DFT results

InAl5 (P4/mmm), Zn substituting for Al (site 1 of 3), 1 in 20 | LDA (remark: doubtful: it includes the strain energy of another functional's geometry) | substitution energy 0.03 eV
tetragonal SrCo2GeP (I4mm, #107), Pb_Ge center, 1 in 5 | GGA-PBEsol | substitution energy 1.46 eV
Pb4Sn3S4Se3 (Cm), As substituting for Se (site 1 of 3), 1 in 9 | HSE (remark: doubtful: it includes the strain energy of another functional's geometry) | substitution energy 1.08 eV
Ta2N (P-31m), O substituting for N (site 2 of 2), 1 in 9 | MACE-MPA-0 (machine-learned potential) | substitution energy 0.00 eV
cubic IrPtSi (F-43m, #216), Ge_Si center, 1 in 8 | vdW-DF3-opt1 (remark: doubtful: it includes the strain energy of another functional's geometry) | substitution energy 1.27 eV
orthorhombic Rb2Cu2HfTe4 (C222, #21), Sb_Te center, 1 in 16 | GGA-PBEsol | substitution energy 1.59 eV
tetragonal Hf5Te4 (I4/m, #87), Cl_Te center, 1 in 12 | HSE | substitution energy 0.88 eV
Ta2Te3, Cl_Te center (site 2 of 3) in a sheet, 1 in 18 | r²SCAN | substitution energy -1.17 eV